Compound	System	Functional	Remark	net spin magnetization summed over all Ge sites [electrons]	net spin magnetization summed over all O sites [electrons]	net spin magnetization summed over all Y sites [electrons]
quartz-type GeO2	point defect Y_Ge, charge state +1, total spin 1, approximate point group C1	r²SCAN on HSE06 geometries	a lower, rearranged state exists; the ground state is unsure	-0.02	2.03	-0.01